* monoclinic HfO2 (P21/c), interstitial H, net spin 1 μB at charge 0 and 0 μB at charge -1: hybrid DFT (HSE06) (remark: one charge is never the lowest (negative U); the host also self-traps holes; such barriers missed their lab check, and real ones can be far lower) Marcus barrier for valence-band hole capture by the -1 charge state 0.10 eV